Computed values

Compound & Case & Method & Remark & Trap energy E_T − E_V for the +3/+2 transition, with respect to the In0.5Ga0.5As valence band [eV] \\
\hline
an As vacancy near the interface of Al2O3 on cation-terminated In0.5Ga0.5As(001) & 4.9 Å into the In0.5Ga0.5As from interface 1, the upper cation-terminated (001) face of In0.5Ga0.5As against Al2O3, at a site bonded to 2 Ga + 2 In & r²SCAN & one site in one model; one charge is only metastable; not converged with the cell's size; the same calculation in HSE06 missed its lab check & -0.25 \\